Simulation summary

When hexagonal ordered ScGa0.5Al0.5O3 (P-6m2) is calculated with DFT-PBEsol, the electron effective mass m* is 0.54 m0.
When trigonal InBi2N3 (P-3m1) is calculated with DFT-r2SCAN, the lowest zone-center optical phonon frequency (negative if imaginary) is -152.2 cm-1.
We ran DFT-PBE on Zr2CoCuSn2 (P3m1) and found that its formation energy from the elements is -0.39 eV atom⁻¹.
We ran DFT-PBEsol on NaCuSe (P4/nmm) and found that its formation energy from the elements is -0.59 eV atom⁻¹.